compound; symmetry; system; method; remark; result
hydroxylated α-cristobalite SiO2(101) (single silanols, 4.9 OH/nm²); -; "band of the bend of OH bonded to Si (mixed with the rock of CH3 bonded to N; the highest in wavenumber of 3 such; one mode per cell) at the reacting site after the step O-H* + HfCp(NMe2)3 → O-Hf(C5H5)(NMe2)2* + HNMe2, 1.6 nm² supercell"; rev-vdW-DF2; "such values missed their lab check in r2SCAN+rVV10; the product may have lower forms"; band position (harmonic approximation) 1177 cm-1
monoclinic ZrO2; P21/c; C on O's site next to interstitial H, charge -1, at a 4-fold site of O, C1 symmetry, local vibrational mode: the 2nd highest of 2, a bend or wag of H across its bond to C; RPBE at r2SCAN's lattice; the structure may be metastable in r2SCAN; harmonic wavenumber ν̃ 980 cm-1
β-Si3N4(0001) with 6.0 NH2 and 6.0 NH per nm²; -; "band of the rock of NH2 bonded to Hf and Si (mixed with the twist of NH2 bonded to Hf and Si; one mode per cell) at the reacting site after the step N-H* + Hf(OMe)4 → N-Hf(OMe)3* + MeOH, 1.5 nm² cell"; r2SCAN+rVV10; "such values missed their lab check in r2SCAN+rVV10; the product may have lower forms; less sure, as it couples to atoms that were held"; band position (harmonic approximation) 862 cm-1
bare Ru(0001) surface; -; "band of the skeletal bend at N bonded to two C and two Ru (mixed with the skeletal bend at Ru bonded to N and 9 Ru; the 3rd highest in wavenumber of 3 such; one mode per cell) at the reacting site before the step NMe2* + H* → HNMe2 (earlier: HNMe2 dissociates at a bond to H), 1.0 nm² supercell"; r2SCAN+rVV10; such values missed their lab check in r2SCAN+rVV10; "band position (harmonic approximation) 303 cm-1; harmonic frequency with H replaced by D 278 cm-1"
bixbyite diindium trioxide; Ia-3; aluminum substituting for indium complexed with carbon substituting for oxygen (Al_In–C_O), charge +2, C1 symmetry, local vibrational mode: the 2nd highest of 7, an asymmetric O-C-O stretch; DFT-r2SCAN; "its lab check passed, but had no case like this; the structure may be metastable in r2SCAN"; "harmonic wavenumber ν̃ 1368 cm-1; harmonic LVM frequency (defect carbon as ¹³C instead of ¹²C) 1332 cm-1"
gaseous InHBr; -; name: bromohydridoindium; ωB97X-D3(BJ); -; "harmonic vibrational wavenumber (mode 1 of 3, in increasing order) 252 cm-1; harmonic vibrational wavenumber (mode 2 of 3, in increasing order) 429 cm-1; harmonic vibrational wavenumber (mode 3 of 3, in increasing order) 1629 cm-1"
gaseous H2NO⁺; -; singlet, cation of: aminoxyl radical; ωB97X-D3(BJ); -; "harmonic vibrational wavenumber (mode 1 of 6, in increasing order) 1222 cm-1; harmonic vibrational wavenumber (mode 2 of 6, in increasing order) 1385 cm-1; harmonic vibrational wavenumber (mode 3 of 6, in increasing order) 1673 cm-1; harmonic vibrational wavenumber (mode 4 of 6, in increasing order) 1873 cm-1; harmonic vibrational wavenumber (mode 5 of 6, in increasing order) 3167 cm-1; harmonic vibrational wavenumber (mode 6 of 6, in increasing order) 3297 cm-1"
(10-10) face of AlN whose topmost Al atoms each carry one NH2 and whose topmost N atoms each carry one H; -; "band of the C-H stretch of CH2 bonded to C and N (the 2nd highest in wavenumber of 3 such; one mode per cell) at the reacting site after the step N-H* + Hf(NEtMe)4 → N-Hf(NEtMe)3* + HNEtMe, 0.9 nm² supercell"; rev-vdW-DF2; the product may have lower forms; band position (harmonic approximation) 2898 cm-1